DFT results

At the RPBE at r²SCAN's lattice level, the (V_Ga + Si_As) complex in zincblende gallium(III) arsenide (F-43m) (-2 charge state, C_3v configuration) shows a ⟨d(Si–Ga)⟩ (defect Si, 3 neighbors, 64-site cell, 1 k-point) of 2.425 angstrom.